First-principles data

Calculations on an AlGaSe2Te monolayer of the α-In2Se3 structure type, stacked Se-Al-Te-Ga-Se upward from the bottom (polar form = the one with the fourfold metal at the bottom, this one polar too but AbBaC-stacked, on a lattice relaxed for itself) with r²SCAN+rVV10 (remark: not checked against measurements; rough, as the gap is nearly or fully closed; the gap closes away from the polar form, so it's sensitive to the k-mesh; the polar form is unstable) yield an E − E_polar of -19.21 meV per 5-atom cell.
With r²SCAN ΔSCF, we obtain for Ta on Ga's site in zinc-blende GaAs in F-43m (charge +2, atom: Ga with 4 As at 2.44 to 2.53 Å, 4.1 Å from the defect) (remark: such values missed their lab check, which had only other elements; one k-point can split like atoms by about 0.3 eV) a ΔBE(Ga 2p) vs. defect-free bulk of 0.50 eV, an initial-state component of the gallium 2p XPS chemical shift, referenced to the defect-free host of 0.53 eV and a final-state contribution to the Ga 2p core-level shift relative to the perfect crystal of -0.03 eV.
Calculations on the aqueous Si(OH)3-OPO(OH)2 + H2F3⁻ reaction (Si–O cleavage, cluster model of phosphosilicate glass) (with 3 extra explicit water molecules and 1 M etchant, via an associative route other than the lowest route identified) with PBE0-D3(BJ)/SMD//B3LYP-D4 (remark: this method missed its lab check) yield a Gibbs free energy barrier at 25 °C (largest rise from the reactants or any preceding minimum) of 48.1 kJ mol⁻¹.
Calculations on gaseous Si(OMe)3(dmp) (name: (3-dimethylaminopropyl)trimethoxysilane) with binary-encounter-Bethe (BEB) theory on Hartree-Fock orbitals with an ωB97M-V threshold (remark: this method missed its lab check) yield a peak total electron-impact ionisation cross-section of 30.6 Å².
Calculations on the band of the Si-O stretch of O bonded to Si and Y (the lower in wavenumber of 2 such; one mode per cell) at the reacting site after the step Y-O-H* + HfCl4 → Y-O-HfCl3* + HCl (earlier: YCp3 binds at O-H and loses Cp as CpH, then H2O replaces the grafted group's Cp with OH, releasing CpH (twice)) on hydroxylated (101) face of α-cristobalite SiO2 with 4.9 OH nm⁻² present as single silanols (supercell cross-section 1.6 nm²) with r²SCAN+rVV10 (remark: such values missed their lab check in r2SCAN+rVV10; one OH had gained or lost an atom beforehand, which the equation doesn't show; the product may have lower forms) yield a harmonic vibrational wavenumber ν̃ of 1030 cm^-1 and a harmonic wavenumber with deuterium substituted for hydrogen of 1029 cm^-1.
Calculations on one impact of a neutral 15 eV Ar atom on bare amorphous InGaZnO4 (incident along the normal, aimed at a point 0.1 Å from the middle of the widest gap between the top atoms, on a line that passes 1.13 Å from O 1.8 Å below the top and 1.83 Å from Zn 2.4 Å below the top, slab at 0 K, depths below the host's highest atom, negative above it) with r²SCAN molecular dynamics (remark: the total energy wasn't well conserved; one trajectory, not a mean; a learned potential made the glass) yield a total kinetic energy of the slab atoms after 1.3 fs of 0.00 eV, a total kinetic energy of the slab atoms after 8.9 fs of 0.00 eV, a total kinetic energy of the slab atoms after 16.7 fs of 0.07 eV, a total kinetic energy of the slab atoms after 25.1 fs of 1.44 eV, a total kinetic energy of the slab atoms after 34.9 fs of 4.38 eV and a total kinetic energy of the slab atoms after 46.1 fs of 4.16 eV.
With DD-r²SCAN, we obtain for Li_Al in α-Al2O3 in R-3c (net magnetization 1 μB (q = -1), 0 μB (q = -2)) a configuration coordinate displacement ΔQ for the -1/-2 transition of 1.64 amu^½ Å and a ΔR_max between charge states -1 and -2 of 0.18 Å.
Calculations on gaseous SbH2Br (name: bromodihydridoantimony) with binary-encounter-Bethe (BEB) theory on G0W0 levels//ωB97X-D3(BJ) (remark: not checked against measurements) yield a total electron ionization cross section at 10 eV of 0.0495 Å², a total electron ionization cross section at 12 eV of 0.790 Å², a total electron ionization cross section at 15 eV of 2.70 Å², a total electron ionization cross section at 20 eV of 5.38 Å², a total electron ionization cross section at 30 eV of 8.49 Å² and a total electron ionization cross section at 50 eV of 10.2 Å².